Cs4Au2HI (Cmcm), 197Au Mössbauer spectrum by r2SCAN+rVV10 => quadrupole splitting ΔEQ of Au 0.37 mm/s, principal component of the electric field gradient at the gold site 3.44 ×10²¹ V/m², ηQ(Au) 0.38
Cu2MnAlTe4 (I-42m) by r2SCAN+SOC => magnetocrystalline anisotropy constant 0.050 MJ/m³, MAE 0.068 meV per magnetic atom
Ba4Nb2TeO12 (R3m), Fe on Nb's site, site 3a at 0 0 0.29, in the growth that favours it most by r2SCAN with HSE06 band edges => formation energy with the Fermi level at midgap 0.64 eV
La2TiO5 (Pnma), N_O, 4c site (0.26, 0.25, 0.38), most favorable growth conditions for this defect by r2SCAN with HSE06 band edges => formation energy with the Fermi level at midgap 1.35 eV
chalcopyrite ZnSnN2, Sn_Zn by r2SCAN with HSE06 band edges (remark: further charges may be stable) => (0/+1) defect level above the top of the valence band 1.17 eV
MgHf2Co2Ir2Al (P-4m2), iridium-193 Mössbauer spectra by DFT-r2SCAN => quadrupole splitting ΔEQ of Ir 0.86 mm/s, principal component of the electric field gradient at the iridium site 5.12 ×10²¹ V/m², ηQ(Ir) 0.72
Zr2AuAl (P4/mmm), 197Au Mössbauer spectrum by DFT-r2SCAN => quadrupole splitting ΔEQ of Au -1.46 mm/s, principal component of the electric field gradient at the gold site -13.7 ×10²¹ V/m², ηQ(Au) 0.00
BaRh2Si9 (C2/c) by HSE06+SOC => Seebeck coefficient α without doping (third most conductive axis, T = 600 K) 9 uV/K, Seebeck coefficient α without doping (third most conductive axis, T = 900 K) -24 uV/K